First-principles data

calcium iridate in P21/m by r2SCAN → rigidity modulus 77 GPa, Young's modulus E 201 GPa
Ir2PRu2Si3 in P21/c by r2SCAN → rigidity modulus 119 GPa, Young's modulus E 307 GPa
Zr35Po in P-6m2 by r2SCAN → rigidity modulus 35 GPa, Young's modulus E 94 GPa
IrSeSi in P21/c by r2SCAN → rigidity modulus 101 GPa, Young's modulus E 251 GPa
Ag2GeTe3 in Cc by r²SCAN+rVV10 → rigidity modulus 14 GPa, Young's modulus E 36 GPa
O8PbSn3 in P-3m1 by r²SCAN+rVV10 → rigidity modulus 38 GPa, Young's modulus E 97 GPa
O6RuSr4 in R-3c by r2SCAN → rigidity modulus 56 GPa, Young's modulus E 143 GPa
AlF7Pt in P21/c by r²SCAN+rVV10 → rigidity modulus 31 GPa, Young's modulus E 73 GPa
Pt7ReRu8Sc15V in R3m by PBEsol → rigidity modulus 70 GPa, Young's modulus E 185 GPa
MoN8Ti7 in Amm2 by r2SCAN → rigidity modulus 180 GPa, Young's modulus E 451 GPa
TaNb in Cmmm by r2SCAN → rigidity modulus 54 GPa, Young's modulus E 149 GPa
Mo5N15Ti11 in P4mm by r2SCAN → rigidity modulus 177 GPa, Young's modulus E 446 GPa